DFT results

Mg3Be2Se4Te (space group Imm2, #44); r2SCAN; E_form: -1.1 eV atom⁻¹
Ta3MoCo3Al (space group P-6m2); vdW-DF-C09 (remark: doubtful: it includes the strain energy of another functional's geometry); E_form: 0.1 eV atom⁻¹
CdSn2Se3 (space group Immm, #71); PET-OMat-S (machine-learned potential); E_form: -0.4 eV atom⁻¹
MoRh8 (space group I4/mmm, #139); PBEsol; E_form: -0.1 eV atom⁻¹
Th4N2Bi2SO (space group C222, #21); MACE-MPA-0 (machine-learned potential); E_form: -1.7 eV atom⁻¹
Ba2GaTaO6 (space group Fm-3m, #225); HSE06; E_form: -2.9 eV atom⁻¹
CaRuSi3 (space group Cmmm, #65); r2SCAN; E_form: -0.5 eV atom⁻¹
YMn2GeSi (space group I4mm, #107); PBEsol; E_form: -0.6 eV atom⁻¹
CaPt2GaSi (space group P4/nmm, #129); r2SCAN; E_form: -1.0 eV atom⁻¹
BaCuN (space group C2/c, #15); PET-OMat-S (machine-learned potential); E_form: -0.4 eV atom⁻¹
Ga6AlAsSb6 (space group Imm2, #44); LDA (remark: doubtful: it includes the strain energy of another functional's geometry); E_form: -0.2 eV atom⁻¹
Co6PdRu (space group Pmm2, #25); PET-OMat-S (machine-learned potential); E_form: 0.1 eV atom⁻¹
Ga4AlAs2Sb3 (space group Imm2, #44); LDA (remark: doubtful: it includes the strain energy of another functional's geometry); E_form: -0.2 eV atom⁻¹
MgZn2Se3 (space group P-3m1, #164); MACE-MPA-0 (machine-learned potential); E_form: -0.7 eV atom⁻¹
MoSi2-type Zr2Pd; MACE-MPA-0 (machine-learned potential); E_form: -0.5 eV atom⁻¹
Pd2P (space group Cmc2_1, #36); MACE-MPA-0 (machine-learned potential); E_form: -0.4 eV atom⁻¹
dicobalt nitride (space group Pbcn, #60); SevenNet-0 (machine-learned potential); E_form: 0.0 eV atom⁻¹
Sc6Ru3Pt2 (space group Immm, #71); r2SCAN; E_form: -0.8 eV atom⁻¹
BaPdP2 (space group Cmcm, #63); HSE06; E_form: -0.9 eV atom⁻¹
Cs4Ag4Tl4BiSb3 (space group R3m, #160); PET-OMat-S (machine-learned potential); E_form: -0.2 eV atom⁻¹
mercury(II) molybdate (space group P2/c, #13); WC (remark: doubtful: it includes the strain energy of another functional's geometry); E_form: -1.5 eV atom⁻¹
SrAg3 (space group P6_3/mmc, #194); r2SCAN; E_form: -0.2 eV atom⁻¹
LiHg2TlTe4 (space group Ama2, #40); r2SCAN (remark: doubtful: it includes the strain energy of another functional's geometry); E_form: -0.4 eV atom⁻¹
HfMo6P4 (space group P-6m2); PBEsol; E_form: -0.7 eV atom⁻¹